- Ti2AuN MAX phase: r2SCAN meta-GGA theoretical density 9.55 g cm⁻³, E_compound − E_competing phases 38 meV per atom, energy of cohesion 5.62 eV/atom, DOS at the Fermi level 0.37 per eV per atom
- MnIr4 (I4/m, No. 87): r2SCAN meta-GGA theoretical density 19.52 g cm⁻³, E_compound − E_competing phases 17 meV per atom, energy of cohesion 6.54 eV/atom, DOS at the Fermi level 0.77 per eV per atom
- LiScSn2 (Cmcm, No. 63): r2SCAN meta-GGA theoretical density 5.44 g cm⁻³, E_compound − E_competing phases 267 meV per atom, energy of cohesion 3.26 eV/atom, DOS at the Fermi level 0.43 per eV per atom
- Ca2MoO5 (C2, No. 5): r2SCAN meta-GGA theoretical density 3.54 g cm⁻³, E_compound − E_competing phases 71 meV per atom, energy of cohesion 5.80 eV/atom